Simulation summary

formula; symmetry; method; remark; result
cubic CdTe(111)B/α-B6O(0001); -; r2SCAN+rVV10; -; "work of separation W_sep 1.62 J/m2; shortest film–substrate distance 2.26 Å; interface dipole Δ -0.0215 eV"
triclinic HfZrO4(110) [baddeleyite (110)] covered by hexagonal Tb(0001); -; r2SCAN+rVV10 with HSE06 band edges; "this method failed a lab check: a barrier's change between two metals on one substrate; 4f levels left out"; "n-type barrier height 0.663 eV; p-type barrier height 4.71 eV"
trigonal La2O3(0001)/hexagonal MoSe2(0001); -; r2SCAN+rVV10; -; "work of separation W_sep 0.354 J/m2; shortest film–substrate distance 3.12 Å; interface dipole Δ -0.0544 eV"
Cu3Li2; P-1; r²SCAN; -; net spin moment 0.00 μ_B/atom
Al(111) on LaOCl(001) (matlockite structure); -; r2SCAN+rVV10; this method failed a lab check: a work of adhesion's change between two substrates; "work of separation W_sep 0.280 J/m2; work of adhesion (capped at twice the metal surface energy) 0.277 J/m2; equilibrium contact angle 137 deg"
orthorhombic Ni3B(011)/tetragonal ZrSiS(001); -; r2SCAN+rVV10; -; "work of separation W_sep 1.97 J/m2; shortest film–substrate distance 2.11 Å; ΔΦ (film relative to the substrate) 0.126 eV"
cubic TiN(100)/hexagonal InGaO3(11-20); -; r2SCAN+rVV10; -; "shortest film–substrate distance 1.82 Å; interface dipole Δ -1.03 eV"
Fm-3m BaO(100) on P42/mnm SnO2(100); -; r2SCAN+rVV10 with HSE06 band edges; -; "E_v(film) - E_v(substrate) 2.75 eV; E_c(film) - E_c(substrate) 3.12 eV"